Relaxed structures from a DFT study of these cases:
- the H-O pair (interstitial H and interstitial O) in Nb (Im-3m); 108-site supercell
- interstitial H in Nb (Im-3m); 108-site supercell
- interstitial O in Nb (Im-3m); 108-site supercell

They can include metastable forms, forms that only their symmetry keeps from distorting, and reference structures, such as a clean host or a free molecule. Many lattices were held, and may come from another functional. Learned potentials proposed many of the starting structures, and made any amorphous part.

A supercell with interstitial H and interstitial O (1 H, 108 Nb and 1 O atoms), relaxed in r2SCAN:
110
Lattice="9.9038 -9.9038 0 0 9.9038 -9.9038 9.9038 0 9.9038" pbc="T T T"
Nb 8.312 1.651 -8.292
Nb 4.965 4.948 -8.252
Nb 1.682 8.163 -8.219
Nb 9.906 -0.029 -6.614
Nb 3.314 3.288 -6.594
Nb 6.608 3.309 -6.603
Nb 3.3 6.582 -6.598
Nb 3.301 9.899 -6.604
Nb 8.255 -1.645 -4.96
Nb 11.546 -1.645 -4.957
Nb 4.953 1.651 -4.954
Nb 8.249 1.651 -4.996
Nb 11.554 1.651 -4.994
Nb 8.255 4.947 -4.96
Nb 4.939 8.244 -4.957
Nb 4.95 4.946 -4.949
Nb 1.648 4.953 -4.94
Nb 9.924 -6.564 -3.295
Nb 6.596 -3.271 -3.298
Nb 9.896 -3.255 -3.306
Nb 13.196 -3.281 -3.296
Nb 6.59 0.013 -3.31
Nb 9.898 0.026 -3.332
Nb 13.206 0.011 -3.308
Nb 3.302 3.31 -3.297
Nb 6.59 3.288 -3.31
Nb 9.898 3.275 -3.332
Nb 13.206 3.29 -3.308
Nb 6.596 6.572 -3.298
Nb 9.896 6.557 -3.306
Nb 6.57 9.835 -3.297
Nb 8.221 -4.861 -1.68
Nb 11.584 -4.859 -1.679
Nb 8.233 -1.589 -1.668
Nb 11.564 -1.588 -1.665
Nb 4.908 1.651 -1.653
Nb 8.241 1.651 -1.667
Nb 11.557 1.651 -1.665
Nb 8.233 4.891 -1.668
Nb 11.564 4.89 -1.665
Nb 8.221 8.162 -1.68
Nb 14.852 -1.659 -1.639
Nb 4.94 -1.648 -1.642
Nb 1.614 1.651 -1.599
Nb 14.873 1.651 -1.637
Nb 4.94 4.949 -1.642
O 9.913 -8.253 0.009
Nb 6.619 -6.576 0.004
Nb 13.197 -6.572 0.004
Nb 9.912 -6.199 0.007
Nb 6.596 -3.258 0.003
Nb 13.21 -3.255 0.006
Nb 9.9 -3.17 0.001
Nb 3.293 -0.03 0.004
Nb 6.577 0.025 -0.005
Nb 9.902 0.021 -0.008
Nb 13.231 0.029 0.003
Nb 16.523 -0.026 0.004
Nb 6.577 3.276 -0.005
Nb 9.902 3.28 -0.008
Nb 13.231 3.272 0.003
Nb 9.9 6.471 0.001
Nb 6.596 6.559 0.003
Nb 13.21 6.557 0.006
Nb 9.912 9.5 0.007
Nb 11.511 -8.253 1.603
Nb 8.253 1.651 1.643
Nb 14.853 -4.957 1.65
Nb 8.223 -4.863 1.681
Nb 11.586 -4.862 1.685
Nb 18.127 -1.74 1.681
Nb 4.949 -1.645 1.65
Nb 8.238 -1.593 1.663
Nb 11.57 -1.59 1.666
Nb 14.868 -1.647 1.652
Nb 4.918 1.651 1.651
Nb 11.571 1.651 1.651
Nb 14.905 1.651 1.654
Nb 8.238 4.894 1.663
Nb 11.57 4.891 1.666
Nb 9.906 -6.574 3.29
Nb 13.205 -6.597 3.3
Nb 6.604 -3.281 3.303
Nb 9.901 -3.259 3.31
Nb 13.204 -3.281 3.306
Nb 16.508 -3.322 3.303
Nb 6.602 0.012 3.298
Nb 9.918 0.021 3.309
Nb 13.218 0.013 3.31
Nb 16.512 -0.008 3.301
Nb 6.602 3.289 3.298
Nb 9.918 3.28 3.309
Nb 9.901 6.56 3.31
Nb 14.845 -8.253 4.943
Nb 11.546 -4.957 4.947
Nb 14.842 -4.943 4.947
Nb 8.287 1.651 4.927
Nb 18.159 -4.948 4.957
Nb 8.255 -1.655 4.957
Nb 11.551 -1.652 4.964
Nb 14.854 -1.644 4.955
Nb 11.566 1.651 4.988
Nb 16.474 -6.534 6.606
Nb 13.196 -3.321 6.608
Nb 9.924 -0.038 6.609
Nb 13.206 -0.009 6.607
H 17.33 -8.253 6.673
Nb 11.584 -1.744 8.225
Nb 18.252 -8.253 8.338
Nb 14.852 -4.943 8.265

A supercell with interstitial H and interstitial O (1 H, 108 Nb and 1 O atoms), relaxed in r2SCAN:
110
Lattice="9.9038 -9.9038 0 0 9.9038 -9.9038 9.9038 0 9.9038" pbc="T T T"
Nb 0.003 9.895 -9.891
Nb 5.016 4.965 -8.27
Nb 1.649 8.246 -8.253
Nb 8.264 1.641 -8.245
Nb 6.638 -0.034 -6.6
Nb 9.883 -0.036 -6.598
Nb 13.163 -0.005 -6.605
Nb 3.444 3.298 -6.603
Nb 6.631 3.296 -6.599
Nb 9.883 3.3 -6.596
Nb 0.026 6.586 -6.604
Nb 3.344 6.604 -6.606
Nb 11.549 -1.664 -4.959
Nb 4.94 8.243 -4.963
Nb 8.255 -1.698 -4.95
Nb 5.024 1.632 -4.937
Nb 8.261 1.637 -4.938
Nb 11.491 1.633 -4.934
Nb 1.74 4.979 -4.921
Nb 5.013 4.959 -4.941
Nb 8.251 4.954 -4.943
Nb 9.904 -3.305 -3.304
Nb 3.33 0.005 -3.304
Nb 6.618 -0.007 -3.294
Nb 9.894 -0.01 -3.294
Nb 13.18 -0.003 -3.304
Nb 0.041 3.312 -3.307
Nb 3.35 3.298 -3.298
Nb 6.63 3.298 -3.271
Nb 9.875 3.302 -3.271
Nb 13.152 3.307 -3.296
Nb 3.313 6.594 -3.306
Nb 6.605 6.595 -3.298
Nb 9.881 6.611 -3.296
Nb 6.555 9.844 -3.304
Nb 11.549 -4.952 -1.664
Nb 8.247 -4.937 -1.69
Nb 4.955 -1.642 -1.652
Nb 8.252 -1.645 -1.651
Nb 11.545 -1.648 -1.654
Nb 1.657 1.657 -1.654
Nb 8.247 8.248 -1.654
Nb 14.842 -1.669 -1.647
Nb 8.257 1.649 -1.606
Nb 4.961 1.658 -1.642
Nb 11.548 1.658 -1.643
Nb 14.842 1.659 -1.646
Nb 4.952 4.945 -1.644
Nb 8.249 4.953 -1.608
Nb 11.542 4.951 -1.645
Nb 6.631 -6.599 -0.018
Nb 9.889 -6.595 -0.008
Nb 13.166 -6.6 -0.006
Nb 3.32 -3.298 -0.007
Nb 6.612 -3.289 -0.008
Nb 9.884 -3.29 -0.009
Nb 13.18 -3.301 -0.004
Nb 16.495 -3.304 -0.001
Nb 3.287 0.005 -0.002
Nb 6.598 0.006 0.001
Nb 9.915 0.003 0
Nb 13.227 0.007 0
Nb 16.524 -0.007 0.002
Nb 6.575 3.305 0.012
Nb 9.931 3.305 0.013
Nb 13.247 3.3 -0.004
Nb 9.905 6.602 -0.004
Nb 11.503 -8.268 1.643
Nb 8.251 -4.943 1.645
Nb 11.489 -4.936 1.635
Nb 14.765 -4.922 1.619
Nb 18.159 -1.698 1.648
Nb 8.253 -1.606 1.649
Nb 4.867 1.621 1.621
Nb 11.656 1.62 1.618
Nb 14.928 1.635 1.635
Nb 11.646 4.982 1.617
Nb 14.865 -1.656 1.651
Nb 4.958 -1.64 1.65
Nb 11.551 -1.639 1.652
Nb 8.26 1.704 1.691
Nb 8.252 4.901 1.702
Nb 13.069 -6.605 3.301
Nb 16.107 -6.606 3.3
Nb 6.627 -3.275 3.3
Nb 9.871 -3.274 3.301
Nb 13.158 -3.296 3.298
Nb 16.476 -3.316 3.297
Nb 6.577 0.012 3.299
Nb 9.948 0.006 3.292
Nb 13.258 -0.006 3.3
O 8.26 3.301 3.296
Nb 10.315 3.305 3.293
Nb 18.15 -5.004 4.901
Nb 14.859 -1.657 4.942
Nb 8.292 1.711 4.852
Nb 14.75 -8.284 4.976
Nb 11.485 -4.936 4.966
Nb 14.75 -4.912 4.976
Nb 8.252 -1.619 4.952
Nb 11.553 -1.644 4.951
Nb 11.655 1.618 4.981
H 17.343 -8.26 6.551
Nb 16.442 -6.545 6.594
Nb 13.173 -3.294 6.597
Nb 16.489 -3.29 6.596
Nb 9.935 -0.009 6.604
Nb 14.839 -4.934 8.249
Nb 11.55 -1.648 8.247
Nb 18.194 -8.252 8.281

A supercell with interstitial H and interstitial O (1 H, 108 Nb and 1 O atoms), relaxed in r2SCAN:
110
Lattice="9.9038 -9.9038 0 0 9.9038 -9.9038 9.9038 0 9.9038" pbc="T T T"
Nb 6.603 3.299 -9.902
Nb 3.301 6.603 -9.901
Nb 0.012 9.898 -9.892
Nb 4.953 4.904 -8.259
Nb 1.647 8.243 -8.257
Nb 8.268 1.639 -8.247
Nb 9.905 -3.298 -6.601
Nb 6.615 0.001 -6.605
Nb 9.948 -0.001 -6.605
Nb 6.621 3.241 -6.612
Nb 9.914 3.298 -6.594
Nb 3.264 6.506 -6.637
Nb 6.629 6.512 -6.633
Nb 3.348 9.899 -6.558
Nb 11.56 -1.68 -4.956
Nb 8.279 -1.619 -4.952
Nb 11.567 1.678 -4.952
Nb 4.951 4.815 -4.952
Nb 1.646 4.909 -4.951
Nb 4.935 7.844 -4.959
O 4.944 9.897 -4.96
Nb 4.959 1.629 -4.95
Nb 8.286 1.626 -4.948
Nb 8.254 4.909 -4.949
Nb 13.246 -0.004 -3.354
Nb 6.517 9.863 -3.361
Nb 9.905 -3.294 -3.307
Nb 6.611 -3.225 -3.286
Nb 3.301 0.001 -3.293
Nb 6.612 0.005 -3.29
Nb 9.945 0.002 -3.299
Nb 3.294 3.24 -3.286
Nb 6.618 3.239 -3.283
Nb 0.014 3.312 -3.307
Nb 9.91 3.299 -3.305
Nb 3.263 6.509 -3.272
Nb 6.622 6.509 -3.271
Nb 9.887 6.606 -3.306
Nb 11.557 -4.971 -1.655
Nb 11.55 -1.658 -1.655
Nb 14.842 -1.69 -1.657
Nb 11.555 1.657 -1.656
Nb 14.841 1.68 -1.651
Nb 8.247 4.931 -1.652
Nb 11.549 4.971 -1.656
Nb 8.246 8.241 -1.653
Nb 8.251 -4.923 -1.649
Nb 4.95 -1.621 -1.622
Nb 8.258 -1.632 -1.642
Nb 1.654 1.639 -1.643
Nb 4.957 1.625 -1.621
Nb 8.264 1.641 -1.642
Nb 4.951 4.908 -1.643
Nb 9.923 -6.597 0.02
Nb 6.595 -3.296 0.009
Nb 9.896 -3.295 -0.003
Nb 13.206 -3.298 -0.009
Nb 16.499 -3.297 -0.006
Nb 3.301 -0.002 0.04
Nb 6.605 0 0.042
Nb 9.905 -0.004 -0.003
Nb 13.202 0.001 -0.04
Nb 16.509 -0.001 -0.031
Nb 3.312 3.296 0.007
Nb 6.599 3.299 0.009
Nb 9.904 3.298 -0.005
Nb 13.209 3.292 -0.007
Nb 9.895 6.606 -0.004
Nb 14.857 -4.91 1.648
Nb 11.546 -1.639 1.644
Nb 14.857 -1.624 1.627
Nb 18.16 -1.637 1.644
Nb 11.556 1.635 1.638
Nb 14.865 1.623 1.625
Nb 8.256 1.657 1.641
Nb 11.553 4.925 1.648
Nb 11.564 -8.247 1.654
Nb 8.252 -4.972 1.655
Nb 11.556 -4.934 1.653
Nb 4.95 -1.681 1.661
Nb 8.249 -1.659 1.652
Nb 4.956 1.677 1.664
Nb 8.249 4.974 1.651
Nb 13.176 -6.515 3.272
Nb 16.54 -6.515 3.269
Nb 9.89 -3.299 3.306
Nb 13.189 -3.242 3.289
Nb 16.518 -3.24 3.289
Nb 6.552 -0.001 3.346
Nb 9.875 -0.005 3.284
Nb 13.204 -0.001 3.294
Nb 13.198 3.236 3.287
Nb 9.91 3.303 3.287
Nb 11.539 1.624 4.949
Nb 8.277 1.682 4.895
Nb 14.847 -7.86 4.951
Nb 11.545 -4.91 4.952
Nb 18.161 -4.901 4.951
Nb 14.847 -4.812 4.952
Nb 8.239 -1.682 4.951
Nb 11.528 -1.626 4.954
Nb 14.856 -1.624 4.952
H 17.301 -8.245 6.619
Nb 13.172 -6.51 6.632
Nb 16.513 -6.461 6.636
Nb 13.184 -3.237 6.616
Nb 9.886 -0.009 6.599
Nb 18.194 -8.243 8.309
Nb 14.843 -4.895 8.265
Nb 11.546 -1.64 8.251
